Within binary-encounter-Bethe (BEB) theory on G0W0 levels//ωB97X-D3(BJ), gaseous 1,4-C6H4(NH2)2 (name: 1,4-diaminobenzene) (remark: not checked against measurements) is found to have a k_iz (Maxwellian, T_e = 2 eV) of 1.1e-15 m³/s, a k_iz (Maxwellian, T_e = 3 eV) of 6.3e-15 m³/s, a k_iz (Maxwellian, T_e = 5 eV) of 3.3e-14 m³/s and a k_iz (Maxwellian, T_e = 10 eV) of 1.5e-13 m³/s.

gaseous APTES (name: (3-aminopropyl)triethoxysilane) was studied in binary-encounter-Bethe (BEB) theory on G0W0 levels//ωB97X-D3(BJ) (remark: not checked against measurements), where its k_iz (Maxwellian, T_e = 2 eV) equals 6.7e-16 m³/s, its k_iz (Maxwellian, T_e = 3 eV) equals 6e-15 m³/s, its k_iz (Maxwellian, T_e = 5 eV) equals 4.3e-14 m³/s and its k_iz (Maxwellian, T_e = 10 eV) equals 2.4e-13 m³/s.

Within binary-encounter-Bethe (BEB) theory on G0W0 levels//ωB97X-D3(BJ), gaseous SiOBr (name: bromooxosilicon) (remark: not checked against measurements) is found to have a k_iz (Maxwellian, T_e = 2 eV) of 1.8e-16 m³/s, a k_iz (Maxwellian, T_e = 3 eV) of 1.7e-15 m³/s, a k_iz (Maxwellian, T_e = 5 eV) of 1.2e-14 m³/s and a k_iz (Maxwellian, T_e = 10 eV) of 6.1e-14 m³/s.

Within binary-encounter-Bethe (BEB) theory on G0W0 levels//ωB97X-D3(BJ), gaseous GeEt2Cl2 (name: dichlorodiethylgermane) (remark: not checked against measurements) is found to have a k_iz (Maxwellian, T_e = 2 eV) of 4e-16 m³/s, a k_iz (Maxwellian, T_e = 3 eV) of 3.9e-15 m³/s, a k_iz (Maxwellian, T_e = 5 eV) of 2.8e-14 m³/s and a k_iz (Maxwellian, T_e = 10 eV) of 1.5e-13 m³/s.